DFT results

We ran DFT-LDA on a (001)-oriented monoclinic chromium rhodium telluride CrRh₂Te₄ surface (space group #12) (thickness t = 11.8 Å) and found that its mean density of states in a window of roughly ±0.2 eV centred on EF is 0.816 states/eV per atom, its spin polarization near the Fermi level is 0.28 % and its maximum site-projected spin moment is 2.327 Bohr magnetons.
We ran HSE06 hybrid DFT on a neutral As self-interstitial (Asᵢ) in trigonal Ga₉NAs₈ (space group #157) (36-atom supercell, elemental reference states) (remark: doubtful: it includes the strain energy of another functional's geometry) and found that its defect formation energy is 2.23 eV.
We ran rMS-RPBEl on FeNiCu2 (space group P4mm) and found that its mean density of states in a window of roughly ±0.2 eV centred on EF is 0.562 states/eV per atom, its mean Fermi speed is 4.712 10⁵ m/s, its spin polarization near the Fermi level is -47.56 % and its maximum site-projected spin moment is 2.809 Bohr magnetons.
We ran r2SCAN meta-GGA on a substitutional Mo impurity at the Zr site (Mo(Zr)) (site 1 of 4) in orthorhombic zirconium titanium nitride Zr₅Ti₃N₈ (space group #35) (1 in every 10 substituted) and found that its substitution energy E_sub is 2.99 eV.
We ran DFT (PBEsol) on a substitutional S impurity at the O site (S(O)) in cubic zirconium niobium oxide Zr₃NbO (space group #221) (1 in every 8 substituted) and found that its mean density of states in a window of roughly ±0.4 eV centred on EF is 0.886 states/eV per atom.
When the (101) surface of WNi3Zn2 (space group P4/mmm) (10.3 Å film) is calculated with MS0 (remark: doubtful: it includes the strain energy of another functional's geometry), the E_surf is 2.45 J/m^2.
We ran HSE06 hybrid DFT on a (0001)-oriented rhombohedral intermetallic ScPd₃Au₃ surface (space group #148) (thickness t = 9.3 Å) and found that its WF is 4.75 eV.
We ran Stillinger-Weber (force field) on monoclinic Cd₄SeSTe₂ (space group #6) and found that its S-wave velocity of the polycrystalline material is 2.107 km/s and its ΘD (elastic) is 225.0 K.
When a (100)-oriented tetragonal Si₄CGe₃ surface (space group #121) (thickness t = 13.1 Å) is calculated with HSE06 hybrid DFT, the computed lowest direct bandgap is 0.451 eV.
When triclinic cobalt sulfide Co₂S₂₅ (space group #1) (two solute atoms far from each other) is calculated with rVV10, the d_min(Co–Co) is 4.113 Å.
We ran r2SCAN meta-GGA on a neutral vacancy on the Cu sublattice (V(Cu)) (next to 1 Au, 1 In and 6 Sn) in rhombohedral intermetallic Au₂Cu₃InSn₆ (space group #148) (supercell size: 24 atoms) and found that its average outward displacement of the defect's nearest neighbors is -0.065 Å and its max. displacement of host atoms is 0.204 Å.
We ran HSE06 hybrid DFT on orthorhombic PbSbO₂I (space group #63) and found that its cell parameter a is 5.787 Å, its cell parameter along the b axis is 13.83 Å, its length of lattice vector c is 5.542 Å, its calculated density is 7.306 g cm⁻³, its mean distance to the closest neighbouring atom is 2.456 Å and its smallest interatomic separation is 2.109 Å.
We ran HSE06 hybrid DFT on a substitutional Te impurity at the P site (Te(P)) in trigonal In₂PSb (space group #156) (1 in every 9 substituted) and found that its mean density of states in a window of roughly ±0.4 eV centred on EF is 0.136 states/eV per atom.
We ran rVV10 on a (101)-oriented tetragonal intermetallic CaY₂Au₃ surface (space group #123) (thickness t = 10.1 Å) and found that its mean density of states in a window of roughly ±0.2 eV centred on EF is 0.781 states/eV per atom.
When a neutral Sc-on-Rh antisite (Sc(Rh)) in tetragonal scandium rhodium silicide ScRh₂Si (space group #139) (supercell size: 32 atoms) is calculated with r²SCAN+SOC, the mean density of states in a window of roughly ±0.4 eV centred on EF is 0.377 states/eV per atom.
We ran HISS on a (100)-oriented perovskite InCrO₃ surface (thickness t = 8.0 Å) (remark: not the ground state; doubtful: it includes the strain energy of another functional's geometry) and found that its E_surf is 1.78 J/m^2.